Calculated properties

1. Bi₂PbPd₄P [No. 44]: r²SCAN net magnetization 0.00 μB/atom